Crystal & Case & Method & Remark & Transition level below conduction band (0/-1) [eV] \\
\hline
interstitial O$_2$ molecule in a-InGaO with In:Ga = 1:1 & at the edge of a void, where it stays an S = 1 O$_2$ molecule at net charge 0, neither O attached to a metal atom & DD-PBE0 & a learned potential made the glass; not checked against measurements, and a related check on crystals missed; one site in one model & 0.71 \\